We ran r2SCAN+rVV10 on the reaction Al-O + H2 → Al-H + H-O of one molecule with one Al-O bond in vitreous Zr2Al2O7 (at one 2.08 Å bond picked as typical, with the attacked Al bonded to 5 O, and the leaving O to 2 Al and 2 Zr at angles of 91°, 94° and 109° to the bond, with the molecule beside it, before it reacts) (remark: a learned potential made the glass) and found that its Bader charge of the attacked Al is 2.47 e, its Bader charge of the leaving O is -1.44 e, its Bader charge of the molecule's attacking H is -0.04 e and its Bader charge of the transferred H is 0.00 e.